Simulation summary

formula; case; theory; remark; mid-film cation–anion polar displacement (in-plane magnitude) [Å]; magnitude of the cation off-centring relative to the anions, perpendicular to the surface, at the centre of the film [Å]
freestanding TiO2 thin film with (001) surfaces and 5 cation layers derived from the orthorhombic α-PbO2-type structure (Pbcn); indexing cell: 4.5 × 5.5 × 4.9 Å, adsorbates: none; r²SCAN+rVV10; not checked against measurements; 0.051; 0.000
free-standing (110) slab of tetragonal (P42/nmc) ZrO2 with 8 cation layers; Miller indices refer to a 3.6 × 3.6 × 5.2 Å cell, 2 O per 26 Å² cell on each surface replaced by 2 F each; r²SCAN+rVV10; "not checked against measurements; it may have no barrier to the lower form; only metastable"; 0.021; 0.000